crystal; system; functional; remark; result
clean Ta(110); "surface Ta atom (bonded to 10 Ta, and to N of the adsorbate; 0.3 Å above the adsorbate-free surface's top heavy atom; one of 4 alike) beside the adsorbed product of the step Ti(NMe2)4 → Ti(NMe2)3* + NMe2*, adsorption density 0.81 nm⁻²"; RPBE ΔSCF on r2SCAN+rVV10 geometries; "its lab check passed, but had no case like this; the product may have lower forms"; "Ta 4f7/2 BE (vs. E_F, one-point calibration to experiment) 22.12 eV; ΔE_B(Ta 4f7/2) relative to the substrate line 0.55 eV"
bare θ-TaN(0001), ending in Ta; "surface Ta atom (bonded to 3 N, and to 2 O of the adsorbate; level with the adsorbate-free surface's top heavy atom) beside reacted hexafluoroacetylacetone (enol) (split into C5HF6O2 (on Ta) and H (on Ta)), adsorption density 1.12 nm⁻²"; PBEsol ΔSCF on r2SCAN+rVV10 geometries; "its lab check passed, but had no case like this; the surface is metastable, as it has a lower form; its calibration, in a metal, may not carry over; other products may be lower"; Ta 4f7/2 BE (vs. E_F, one-point calibration to experiment) 23.26 eV